When Li2SrPbV2O8 (space group P-4) (start: r²SCAN) is calculated with GW (G₀W₀@r2SCAN), the calculated bandgap energy is 5.2 eV.

We ran r²SCAN on half-Heusler MgCuSn and found that its formation energy from the elements is -0.2 eV/atom.